Simulation summary

Within DFT (PBEsol), the (110) face of alpha-LiFeO2-type InLiO2 (slab thickness = 9.2 Å) is found to have an electron affinity (EA) of 3.79 eV.

The (11-20) face of PbSnGe2 (R3m) (slab thickness = 4.5 Å) was studied in DFT (LDA), where its electron affinity (EA) equals 4.35 eV.

Within DFT (PBE), the (010) surface of Al2B2N3P (Cm) (6.7 Å film) is found to have an electron affinity (EA) of 3.22 eV.

The (11-20) face of PtRb2C2 (P-3m1) (slab thickness = 8.2 Å) was studied in DFT (PBEsol), where its electron affinity (EA) equals 1.89 eV.

A (001) film of LiF (≈10 Å thick, Li → Na substitution at the outermost Li sites) was studied in DFT (PBEsol), where its electron affinity (EA) equals 0.66 eV.

Within DFT (PBEsol), the (11-20) surface of Ga2AlN3 (P3m1) (4.7 Å film) is found to have an electron affinity (EA) of 4.12 eV.

Within RPBE, the (11-20) face of ZnMgSe2 (R3m) (slab thickness = 8.1 Å) is found to have an electron affinity (EA) of 3.65 eV.

Within DFT (PBEsol), a sheet of Pt2SnS2Te2Se2 is found to have an electron affinity (EA) of 4.29 eV.

Within hybrid DFT (HSE06), a sheet of Sb2Te3 (R-3m) (1 layer thick) is found to have an electron affinity (EA) of 4.08 eV.

Within PBE0, a sheet of CdMgCl4 (C2/m) (2 layers) is found to have an electron affinity (EA) of 2.99 eV.

Within DFT (PBEsol), the (11-20) face of brizziite (NaSbO3) (slab thickness = 5.3 Å) (remark: doubtful: the cells may differ in a second way, such as a distortion that only some of them made, so their differences needn't come from the stated change) is found to have an electron affinity (EA) of 4.53 eV.

Within DFT (PBEsol), the (0001) face of 4H diamond (C) (H-passivated thin film, t = 8.3 Å) is found to have an electron affinity (EA) of 0.85 eV.